(010) SrCaCd4Sb4 surface (C2/m), 4.7 Å film by AM05 → ionization potential 4.38 eV
Zr3NbN4 (I4/mmm), neutral Zr vacancy (site 3 of 3), 32-atom cell, from the pure elements by PET-OMat-S (machine-learned potential) → defect formation energy 2.77 eV
PtPdSi2 (Pmn21), (100) surface, 7.1 Å film by PBE → surface energy 1.38 J/m²
periclase (magnesium monoxide) by HSE06@PBE → calculated smallest direct gap 6.178 eV [expt.: band gap 7.8 eV (direct)]
SnZnSe2 (R3m) by PBE+D3(BJ) → volume 26.9 Å³ per atom
TaNbAsP (Imm2), neutral As_P, 36-atom cell, from the pure elements by PBEsol → defect formation energy 0.79 eV
BaSrLaRuO6 (R3) by optB88-vdW (remark: doubtful: the gap is so narrow that the bands may be inverted) → hole mass (harmonic mean over directions) 3.165 m_e
(11-20) TiCoNi2Al2 surface (P3m1), 8.2 Å film by PBE → work function 4.54 eV
Al3PSb2 (Cm), Zn_Al (next to 2 P and 2 Sb), 1 in 15 by PBE+D3(BJ) (remark: doubtful: it includes the strain energy of another functional's geometry) → substitution energy 0.79 eV
Fe4CoPtNi2 (P4/mmm), Ga_Ni (next to 8 Fe and 4 Pt), 1 in 8 by LDA → density of states within about 0.4 eV of the Fermi level 1.061 states/eV per atom, spin polarisation near the Fermi level -9.97 %, net spin moment of the cell 48.99 μB, largest spin moment on one atom 2.398 μB
(11-20) lithium calcium hexafluoroaluminate surface (P312), 7.5 Å film by PBEsol → mean distance to the nearest neighbour 1.824 Å, distance between the film's outermost nuclei 6.991 Å, shortest distance between two atoms 1.721 Å
(110) B2 PdAl surface, 6.5 Å film by PBEsol → work function 4.80 eV